Relaxed structures from a DFT study of these cases:
- In on Si's site with added H near the interface of pseudomorphic Si0.75Ge0.25 on Si(001)
- In on Si's site near the interface of pseudomorphic Si0.75Ge0.25 on Si(001)

They can include metastable forms and reference structures, such as a clean host or a free molecule. Learned potentials proposed many of the starting structures, and made any amorphous part.

A periodic cell (Ge30HInSi209, charge -2), relaxed in r2SCAN:
241
Lattice="12.174 0 0 0 12.174 0 0 0 32.9198" pbc="T T T"
Si 7.912 0.599 0.694
Si 11.56 1.853 0.7
Si 3.034 3.032 0.716
Si 6.677 4.288 0.696
Ge 10.341 5.476 0.719
Si 1.825 6.685 0.713
Si 5.466 7.925 0.714
Ge 9.118 9.134 0.719
Ge 0.625 10.308 0.695
Si 4.265 11.565 0.722
Ge 0.012 0.025 2.091
Si 3.657 1.216 2.086
Ge 7.307 2.444 2.087
Si 10.965 3.634 2.109
Si 2.404 4.851 2.065
Si 6.103 6.109 2.062
Si 9.749 7.309 2.124
Si 1.228 8.48 2.112
Si 4.856 9.739 2.093
Si 8.472 10.979 2.092
Ge 4.246 5.497 3.442
Si 7.909 6.711 3.441
Si 1.862 0.61 3.471
Si 5.468 1.798 3.465
Si 9.16 3.031 3.479
Si 0.6 4.276 3.462
Si 11.579 7.896 3.479
Si 3.038 9.136 3.469
Si 6.67 10.354 3.464
Ge 10.306 11.569 3.499
Si 6.088 0.004 4.842
Si 3.611 7.319 4.843
Si 7.296 8.519 4.793
Si 10.973 9.711 4.831
Si 2.465 10.974 4.827
Si 9.719 1.246 4.894
Ge 1.209 2.435 4.869
Ge 4.868 3.627 4.878
Ge 8.531 4.88 4.855
Si 0.004 6.079 4.858
Si 7.888 0.641 6.223
Si 1.821 6.684 6.226
Ge 5.479 7.886 6.203
Ge 9.135 9.082 6.204
Ge 0.619 10.367 6.224
Si 4.261 11.614 6.202
Si 11.534 1.827 6.269
Si 3.029 3.05 6.283
Si 6.706 4.255 6.262
Si 10.382 5.467 6.252
Si 12.172 0.029 7.639
Si 3.655 1.226 7.616
Si 7.304 2.441 7.618
Si 10.96 3.652 7.636
Si 2.429 4.879 7.622
Si 6.082 6.057 7.622
Si 9.724 7.251 7.618
Si 1.208 8.499 7.585
Ge 4.88 9.784 7.599
Ge 8.539 10.977 7.614
Si 1.831 0.632 8.983
Si 5.476 1.856 8.975
Si 9.129 3.032 8.991
Si 0.614 4.269 9
Si 4.263 5.452 8.982
Si 7.907 6.652 8.973
Ge 11.556 7.915 9.003
Ge 3.005 9.145 9.001
Si 6.71 10.353 8.996
Si 10.377 11.576 9.022
Si 8.495 4.845 10.347
Ge 6.112 0.024 10.365
Si 9.734 1.215 10.363
Si 1.255 2.455 10.354
Si 4.871 3.653 10.371
Si 0.027 6.077 10.386
Ge 3.659 7.269 10.407
Ge 7.316 8.505 10.375
Si 10.952 9.762 10.409
Si 2.372 10.99 10.367
Ge 11.593 1.8 11.74
Si 3.049 3.069 11.745
Si 6.697 4.256 11.738
Ge 10.323 5.508 11.736
Ge 4.214 11.587 11.75
Si 7.947 0.622 11.77
Si 1.81 6.677 11.793
Si 5.499 7.876 11.789
Si 9.138 9.159 11.778
Si 0.606 10.342 11.766
Si 3.62 1.26 13.128
Si 7.321 2.445 13.105
Si 2.449 4.867 13.149
Si 6.108 6.059 13.142
Si 9.702 7.337 13.142
Si 1.238 8.527 13.126
Si 8.526 10.974 13.146
Ge 10.965 3.659 13.176
Ge 4.867 9.721 13.165
Si 0.009 12.137 13.156
Si 1.837 0.596 14.487
Ge 5.481 1.84 14.516
Si 9.092 3.051 14.511
Si 0.648 4.268 14.532
Si 4.283 5.473 14.507
Si 7.908 6.702 14.523
Ge 11.557 7.944 14.515
Si 3.021 9.11 14.548
Si 6.714 10.367 14.527
Si 10.351 11.555 14.514
Ge 9.724 1.22 15.911
Ge 1.23 2.415 15.912
Si 4.866 3.679 15.919
Si 8.515 4.859 15.871
Ge 0.028 6.082 15.948
Si 3.675 7.282 15.88
Si 7.294 8.539 15.877
Si 10.944 9.774 15.919
Si 2.442 10.977 15.864
Si 6.09 12.163 15.91
Si 9.103 9.13 17.247
Si 0.629 10.389 17.227
Si 7.886 0.591 17.305
Si 11.559 1.837 17.323
Si 3.061 3.062 17.3
Si 6.704 4.27 17.26
Si 10.299 5.453 17.267
Si 1.903 6.714 17.296
Si 5.485 7.915 17.264
Si 4.263 11.563 17.256
Si 1.347 8.605 18.544
Si 3.662 1.212 18.635
Si 7.296 2.442 18.641
Si 6.082 6.074 18.635
Si 9.626 7.273 18.559
Si 4.921 9.765 18.632
Si 10.948 3.668 18.67
Si 2.434 4.878 18.677
Si 8.544 10.949 18.655
Si 0.008 12.171 18.652
Si 1.839 0.596 20.008
Si 5.483 1.806 20.01
Si 9.109 3.073 20.015
Si 0.614 4.245 20.041
Si 4.3 5.407 19.985
Si 7.876 6.709 19.995
In 11.585 7.924 20.008
Si 3.095 9.199 19.96
Si 6.729 10.341 20.012
Si 10.348 11.607 20.027
H 2.116 6.765 20.214
Si 3.38 7.204 21.166
Si 9.722 1.253 21.366
Si 1.219 2.41 21.362
Si 4.886 3.623 21.378
Si 8.499 4.894 21.371
Si 7.263 8.509 21.392
Si 2.442 10.957 21.37
Si 6.091 12.158 21.368
Si 0.017 5.975 21.487
Si 10.904 9.863 21.468
Si 5.35 7.875 22.643
Si 7.909 0.608 22.736
Si 11.561 1.825 22.736
Si 3.039 3.043 22.732
Si 6.69 4.266 22.743
Si 4.261 11.558 22.738
Si 10.323 5.441 22.764
Si 1.801 6.654 22.818
Si 9.088 9.153 22.752
Si 0.608 10.375 22.757
Si 0.009 0.015 24.118
Si 3.651 1.217 24.094
Si 7.301 2.435 24.099
Si 10.931 3.63 24.123
Si 2.455 4.852 24.141
Si 6.064 6.118 24.064
Si 9.724 7.305 24.086
Si 1.201 8.524 24.109
Si 4.867 9.704 24.065
Si 8.485 10.957 24.122
Si 7.895 6.691 25.438
Si 3.04 9.137 25.445
Si 1.828 0.628 25.473
Si 5.473 1.826 25.458
Si 9.118 3.017 25.481
Si 0.602 4.25 25.463
Si 4.284 5.471 25.47
Si 11.545 7.917 25.456
Si 6.654 10.351 25.463
Si 10.338 11.563 25.457
Si 6.067 -0.001 26.826
Si 9.727 1.2 26.839
Si 1.213 2.442 26.838
Si 4.88 3.649 26.828
Si 8.512 4.868 26.812
Si 12.165 6.087 26.812
Si 3.646 7.306 26.805
Si 7.292 8.518 26.806
Si 10.941 9.738 26.821
Si 2.432 10.959 26.813
Si 7.896 0.598 28.189
Si 11.559 1.822 28.19
Si 3.046 3.052 28.185
Si 6.699 4.254 28.188
Si 10.34 5.471 28.172
Si 1.822 6.699 28.168
Si 5.47 7.91 28.168
Si 9.113 9.13 28.175
Si 0.603 10.349 28.17
Si 4.245 11.572 28.188
Si 3.644 1.225 29.549
Si 7.301 2.428 29.549
Si 10.951 3.653 29.546
Si 2.434 4.88 29.537
Si 6.074 6.085 29.534
Si 9.726 7.299 29.528
Si 1.215 8.524 29.531
Si 4.866 9.735 29.53
Si 8.508 10.95 29.546
Si -0.001 12.169 29.54
Si 1.821 0.609 30.905
Si 5.471 1.828 30.912
Si 9.124 3.038 30.905
Si 0.612 4.265 30.897
Si 4.253 5.483 30.907
Si 7.898 6.696 30.889
Si 11.557 7.907 30.88
Si 3.047 9.125 30.894
Si 6.681 10.345 30.901
Si 10.344 11.568 30.893
Si 8.492 4.867 32.246
Si 0.014 6.098 32.249
Si 10.949 9.732 32.227
Si 2.469 10.959 32.247
Si 9.741 1.216 32.267
Si 1.215 2.439 32.262
Si 4.853 3.655 32.271
Si 3.646 7.306 32.273
Si 7.271 8.512 32.251
Si 6.082 12.171 32.267

A periodic cell (Ge30HInSi209, charge -2), relaxed in r2SCAN:
241
Lattice="12.174 0 0 0 12.174 0 0 0 32.9198" pbc="T T T"
Si 7.919 0.6 0.691
Si 11.567 1.855 0.698
Si 3.04 3.033 0.715
Si 6.683 4.289 0.694
Ge 10.347 5.477 0.717
Si 1.833 6.686 0.712
Si 5.473 7.927 0.712
Ge 9.125 9.136 0.717
Ge 0.632 10.309 0.693
Si 4.273 11.565 0.718
Ge 0.016 0.025 2.09
Si 3.662 1.216 2.083
Ge 7.312 2.444 2.085
Si 10.97 3.635 2.108
Si 2.408 4.851 2.064
Si 6.107 6.109 2.059
Si 9.753 7.31 2.122
Si 1.232 8.481 2.11
Si 4.86 9.74 2.091
Si 8.477 10.979 2.09
Ge 4.25 5.497 3.44
Si 7.913 6.711 3.439
Si 1.866 0.61 3.469
Si 5.471 1.798 3.462
Si 9.163 3.032 3.477
Si 0.604 4.276 3.461
Si 11.582 7.896 3.477
Si 3.042 9.136 3.468
Si 6.674 10.354 3.462
Ge 10.31 11.569 3.498
Si 6.089 0.003 4.84
Si 3.612 7.319 4.841
Si 7.297 8.518 4.791
Si 10.974 9.71 4.83
Si 2.466 10.973 4.826
Si 9.721 1.245 4.892
Ge 1.211 2.434 4.867
Ge 4.87 3.626 4.876
Ge 8.533 4.88 4.854
Si 0.005 6.078 4.857
Si 7.889 0.641 6.222
Si 1.822 6.684 6.225
Ge 5.48 7.885 6.202
Ge 9.136 9.081 6.202
Ge 0.62 10.367 6.223
Si 4.262 11.614 6.2
Si 11.535 1.826 6.266
Si 3.03 3.05 6.281
Si 6.707 4.254 6.261
Si 10.383 5.466 6.251
Si 12.17 0.028 7.638
Si 3.655 1.225 7.615
Si 7.303 2.44 7.617
Si 10.96 3.65 7.634
Si 2.429 4.878 7.621
Si 6.082 6.056 7.62
Si 9.723 7.25 7.618
Si 1.207 8.498 7.584
Ge 4.878 9.783 7.597
Ge 8.537 10.975 7.611
Si 1.829 0.631 8.982
Si 5.475 1.854 8.974
Si 9.129 3.029 8.989
Si 0.613 4.267 8.999
Si 4.262 5.45 8.981
Si 7.905 6.65 8.972
Ge 11.554 7.915 9.004
Ge 3.003 9.144 9
Si 6.708 10.351 8.993
Si 10.374 11.573 9.02
Si 8.494 4.841 10.345
Ge 6.108 0.021 10.363
Si 9.728 1.21 10.361
Si 1.251 2.452 10.354
Si 4.869 3.651 10.368
Si 0.024 6.074 10.384
Ge 3.656 7.268 10.406
Ge 7.313 8.504 10.372
Si 10.948 9.762 10.411
Si 2.369 10.989 10.366
Ge 11.587 1.793 11.738
Si 3.047 3.067 11.743
Si 6.697 4.25 11.736
Ge 10.32 5.506 11.735
Ge 4.209 11.584 11.749
Si 7.941 0.617 11.77
Si 1.806 6.676 11.792
Si 5.496 7.876 11.787
Si 9.132 9.157 11.778
Si 0.603 10.343 11.768
Si 3.616 1.259 13.127
Si 7.311 2.437 13.106
Si 2.446 4.865 13.145
Si 6.11 6.056 13.133
Si 9.695 7.334 13.14
Si 1.234 8.526 13.126
Si 8.516 10.97 13.148
Ge 10.952 3.65 13.17
Ge 4.86 9.718 13.164
Si 0.007 12.136 13.161
Si 1.838 0.596 14.492
Ge 5.475 1.823 14.525
Si 9.079 3.046 14.511
Si 0.639 4.259 14.52
Si 4.285 5.472 14.497
Si 7.9 6.703 14.523
Ge 11.548 7.944 14.511
Si 6.703 10.363 14.531
Si 10.344 11.55 14.512
Si 3.015 9.108 14.551
Ge 9.716 1.215 15.91
Ge 1.226 2.42 15.916
Si 4.867 3.681 15.911
Si 8.5 4.856 15.869
Ge 0.009 6.067 15.928
Si 3.688 7.278 15.873
Si 7.273 8.535 15.882
Si 10.934 9.771 15.922
Si 2.448 10.979 15.869
Si 6.069 12.144 15.931
Si 1.895 6.694 17.249
Si 9.083 9.132 17.243
Si 0.629 10.387 17.216
Si 7.877 0.585 17.305
Si 11.555 1.825 17.321
Si 3.073 3.059 17.298
Si 6.691 4.276 17.268
Si 10.287 5.446 17.257
Si 5.463 7.945 17.283
Si 4.257 11.52 17.293
Si 9.585 7.259 18.537
Si 1.307 8.563 18.478
Si 3.669 1.208 18.627
Si 7.293 2.443 18.638
Si 6.041 6.087 18.632
Si 10.938 3.662 18.658
Si 2.417 4.871 18.661
Si 4.774 9.7 18.722
Si 8.518 10.943 18.661
Si 0.01 12.163 18.655
Si 1.851 0.61 20
Si 5.482 1.812 20.009
Si 9.107 3.071 20.012
Si 0.602 4.232 20.028
Si 4.255 5.447 20.007
Si 7.851 6.698 19.982
In 11.553 7.915 19.97
Si 6.671 10.334 19.981
Si 10.337 11.604 20.021
Si 2.828 9.048 20.183
H 1.555 8.628 21.163
Si 9.733 1.256 21.362
Si 1.228 2.412 21.36
Si 4.875 3.635 21.371
Si 8.52 4.902 21.363
Si 3.703 7.248 21.397
Si 7.319 8.538 21.36
Si 10.933 9.867 21.449
Si 2.458 11.011 21.395
Si 6.108 12.162 21.361
Si 0.047 5.985 21.451
Si 7.922 0.609 22.729
Si 11.569 1.828 22.733
Si 3.045 3.042 22.735
Si 6.704 4.265 22.728
Si 10.359 5.453 22.749
Si 1.864 6.674 22.749
Si 5.515 7.904 22.732
Si 9.126 9.168 22.746
Si 0.629 10.391 22.746
Si 4.285 11.59 22.736
Si 0.008 0.016 24.117
Si 3.661 1.226 24.105
Si 7.309 2.435 24.091
Si 10.946 3.637 24.114
Si 2.454 4.863 24.118
Si 6.105 6.086 24.104
Si 9.754 7.313 24.077
Si 1.229 8.528 24.066
Si 4.872 9.738 24.083
Si 8.502 10.964 24.118
Si 11.581 7.919 25.44
Si 3.041 9.134 25.443
Si 1.829 0.631 25.469
Si 5.484 1.836 25.461
Si 9.13 3.023 25.471
Si 0.615 4.256 25.459
Si 4.281 5.469 25.467
Si 7.937 6.694 25.451
Si 6.679 10.356 25.466
Si 10.346 11.573 25.461
Si 6.077 0.006 26.826
Si 9.735 1.208 26.837
Si 1.225 2.447 26.834
Si 4.889 3.655 26.831
Si 8.532 4.865 26.817
Si 0.006 6.091 26.807
Si 3.66 7.309 26.804
Si 7.311 8.521 26.808
Si 10.962 9.739 26.807
Si 2.439 10.963 26.808
Si 7.905 0.604 28.188
Si 11.57 1.829 28.185
Si 3.055 3.055 28.185
Si 6.71 4.26 28.187
Si 10.358 5.475 28.173
Si 1.835 6.701 28.166
Si 5.485 7.911 28.166
Si 9.136 9.132 28.171
Si 0.614 10.351 28.167
Si 4.253 11.573 28.182
Si 0.008 -0.001 29.535
Si 3.652 1.225 29.546
Si 7.306 2.431 29.548
Si 10.963 3.655 29.546
Si 2.444 4.882 29.536
Si 6.085 6.088 29.535
Si 9.739 7.301 29.527
Si 1.226 8.527 29.528
Si 4.877 9.737 29.525
Si 8.523 10.953 29.541
Si 1.829 0.611 30.902
Si 5.477 1.829 30.911
Si 9.132 3.04 30.902
Si 0.622 4.268 30.897
Si 4.263 5.485 30.906
Si 7.909 6.699 30.889
Si 11.569 7.909 30.879
Si 3.057 9.127 30.891
Si 6.693 10.347 30.895
Si 10.354 11.572 30.891
Si 8.499 4.868 32.243
Si 0.022 6.1 32.249
Si 7.279 8.515 32.249
Si 10.957 9.734 32.224
Si 2.477 10.961 32.244
Si 9.748 1.217 32.265
Si 1.222 2.439 32.261
Si 4.859 3.656 32.27
Si 3.654 7.308 32.272
Si 6.09 12.171 32.264

A periodic cell (Ge30HInSi209, charge -1, net moment 1 μB), relaxed in r2SCAN:
241
Lattice="12.174 0 0 0 12.174 0 0 0 32.9198" pbc="T T T"
Si 7.922 0.599 0.696
Si 11.571 1.853 0.703
Si 3.045 3.032 0.718
Si 6.687 4.287 0.698
Ge 10.351 5.476 0.722
Si 1.836 6.684 0.716
Si 5.477 7.926 0.715
Ge 9.128 9.135 0.721
Ge 0.635 10.308 0.699
Si 4.276 11.564 0.723
Ge 0.02 0.024 2.093
Si 3.665 1.215 2.086
Ge 7.316 2.443 2.088
Si 10.974 3.633 2.111
Si 2.412 4.849 2.066
Si 6.111 6.108 2.061
Si 9.756 7.309 2.125
Si 1.236 8.479 2.114
Si 4.863 9.738 2.094
Si 8.48 10.978 2.093
Ge 4.254 5.496 3.44
Si 7.916 6.71 3.44
Si 1.87 0.609 3.47
Si 5.475 1.798 3.463
Si 9.168 3.031 3.478
Si 0.609 4.275 3.462
Si 11.586 7.894 3.479
Si 3.046 9.135 3.469
Si 6.678 10.353 3.464
Ge 10.313 11.568 3.499
Si 6.094 0.002 4.839
Si 3.616 7.317 4.84
Si 7.302 8.517 4.79
Si 10.979 9.709 4.829
Si 2.471 10.972 4.824
Si 9.726 1.244 4.891
Ge 1.215 2.433 4.867
Ge 4.874 3.626 4.875
Ge 8.537 4.878 4.853
Si 0.009 6.077 4.855
Si 7.894 0.639 6.218
Si 10.387 5.465 6.248
Si 1.826 6.682 6.221
Ge 5.485 7.884 6.199
Ge 9.141 9.08 6.2
Ge 0.625 10.366 6.22
Si 4.266 11.614 6.197
Si 11.54 1.826 6.264
Si 3.035 3.049 6.279
Si 6.712 4.253 6.258
Si 0.001 0.027 7.634
Si 3.66 1.224 7.611
Si 7.308 2.438 7.612
Si 10.964 3.65 7.63
Si 2.432 4.876 7.616
Si 6.087 6.055 7.616
Si 9.727 7.248 7.614
Si 1.212 8.497 7.578
Ge 4.884 9.782 7.592
Ge 8.543 10.975 7.607
Si 1.834 0.632 8.976
Si 5.481 1.853 8.968
Si 9.132 3.029 8.983
Si 0.617 4.266 8.992
Si 4.267 5.449 8.973
Si 7.91 6.648 8.967
Ge 11.56 7.914 8.996
Ge 3.009 9.143 8.991
Si 6.714 10.35 8.987
Si 10.38 11.573 9.014
Si 1.256 2.452 10.346
Si 8.495 4.84 10.34
Ge 6.117 0.02 10.356
Si 9.735 1.212 10.353
Si 4.874 3.651 10.359
Si 0.03 6.074 10.375
Ge 3.661 7.266 10.395
Ge 7.318 8.502 10.363
Si 10.954 9.76 10.4
Si 2.374 10.988 10.356
Ge 11.592 1.796 11.731
Si 3.053 3.068 11.732
Si 6.698 4.249 11.73
Ge 10.325 5.505 11.724
Ge 4.215 11.585 11.736
Si 7.951 0.617 11.762
Si 1.812 6.674 11.78
Si 5.502 7.872 11.776
Si 9.139 9.156 11.766
Si 0.609 10.343 11.755
Si 3.624 1.26 13.112
Si 7.319 2.436 13.098
Si 2.45 4.864 13.135
Si 6.108 6.054 13.129
Si 9.699 7.332 13.126
Si 1.241 8.525 13.109
Ge 4.866 9.716 13.146
Si 8.531 10.968 13.136
Si 0.012 12.136 13.147
Ge 10.959 3.654 13.164
Si 1.843 0.604 14.47
Ge 5.48 1.828 14.51
Si 9.087 3.046 14.501
Si 0.648 4.26 14.511
Si 4.282 5.469 14.493
Si 7.908 6.695 14.509
Ge 11.555 7.945 14.491
Si 3.022 9.106 14.532
Si 6.709 10.369 14.505
Si 10.357 11.548 14.505
Si 7.278 8.538 15.846
Si 2.46 10.986 15.837
Ge 9.724 1.214 15.897
Ge 1.23 2.418 15.905
Si 4.871 3.677 15.903
Si 8.5 4.85 15.863
Ge 0.016 6.076 15.913
Si 3.675 7.277 15.867
Si 10.951 9.763 15.912
Si 6.092 12.151 15.907
Si 10.307 5.422 17.236
Si 5.481 7.916 17.248
Si 9.08 9.134 17.215
Si 0.654 10.403 17.201
Si 7.889 0.59 17.294
Si 11.562 1.82 17.308
Si 3.077 3.048 17.287
Si 6.693 4.268 17.264
Si 1.889 6.686 17.261
Si 4.263 11.552 17.256
Si 9.536 7.221 18.491
Si 1.403 8.601 18.49
Si 3.671 1.205 18.631
Si 7.295 2.438 18.632
Si 6.04 6.078 18.631
Si 4.908 9.742 18.634
Si 8.54 10.947 18.646
Si 0.013 12.162 18.648
Si 10.935 3.645 18.652
Si 2.431 4.858 18.652
In 11.406 8.31 19.708
Si 1.857 0.564 19.996
Si 5.484 1.82 20.006
Si 9.104 3.07 20.006
Si 0.635 4.145 20.001
Si 4.244 5.456 20.01
Si 7.839 6.698 19.994
Si 3.1 9.13 19.998
Si 6.718 10.359 20.002
Si 10.338 11.631 20.026
H 0.102 6.923 20.629
Si 6.096 0 21.37
Si 9.721 1.269 21.373
Si 1.248 2.356 21.377
Si 4.877 3.642 21.372
Si 8.504 4.894 21.354
Si 3.66 7.287 21.366
Si 7.303 8.535 21.369
Si 2.454 10.93 21.37
Si 10.898 9.927 21.53
Si 0.137 5.782 21.588
Si 7.915 0.611 22.739
Si 11.57 1.819 22.738
Si 3.059 3.029 22.74
Si 6.701 4.261 22.736
Si 5.483 7.912 22.733
Si 4.271 11.56 22.734
Si 10.314 5.468 22.762
Si 1.912 6.658 22.824
Si 9.092 9.16 22.78
Si 0.637 10.381 22.776
Si 0.022 0.018 24.134
Si 3.665 1.208 24.104
Si 7.311 2.435 24.1
Si 10.958 3.64 24.112
Si 6.098 6.087 24.098
Si 9.747 7.322 24.105
Si 1.22 8.518 24.107
Si 4.873 9.736 24.098
Si 8.495 10.972 24.136
Si 2.492 4.831 24.157
Si 1.842 0.63 25.483
Si 5.489 1.824 25.465
Si 9.134 3.031 25.471
Si 0.619 4.26 25.47
Si 4.305 5.465 25.495
Si 7.923 6.694 25.46
Si 11.572 7.914 25.47
Si 3.05 9.131 25.461
Si 6.679 10.354 25.485
Si 10.352 11.566 25.468
Si 6.08 0.003 26.838
Si 9.745 1.212 26.836
Si 1.23 2.446 26.843
Si 4.896 3.639 26.844
Si 8.53 4.864 26.823
Si 0.008 6.087 26.828
Si 3.662 7.305 26.822
Si 7.311 8.52 26.823
Si 10.961 9.741 26.827
Si 2.442 10.96 26.824
Si 7.915 0.605 28.189
Si 11.574 1.829 28.192
Si 3.059 3.053 28.196
Si 6.714 4.252 28.197
Si 10.354 5.473 28.183
Si 1.837 6.699 28.183
Si 5.487 7.91 28.181
Si 9.136 9.13 28.184
Si 0.617 10.35 28.182
Si 4.257 11.57 28.195
Si 0.011 0 29.544
Si 2.447 4.879 29.548
Si 6.088 6.082 29.543
Si 9.741 7.299 29.538
Si 1.228 8.525 29.541
Si 4.879 9.736 29.538
Si 8.527 10.955 29.547
Si 3.655 1.223 29.555
Si 7.313 2.426 29.556
Si 10.963 3.653 29.553
Si 1.832 0.61 30.911
Si 5.482 1.827 30.916
Si 9.136 3.038 30.911
Si 0.623 4.266 30.904
Si 4.266 5.483 30.914
Si 7.911 6.696 30.896
Si 11.571 7.907 30.888
Si 3.06 9.125 30.901
Si 6.698 10.348 30.902
Si 10.358 11.571 30.898
Si 8.502 4.866 32.25
Si 10.96 9.733 32.23
Si 9.752 1.215 32.272
Si 1.225 2.438 32.267
Si 4.864 3.653 32.275
Si 0.025 6.097 32.255
Si 3.657 7.306 32.278
Si 7.283 8.514 32.253
Si 2.479 10.959 32.251
Si 6.093 12.169 32.27
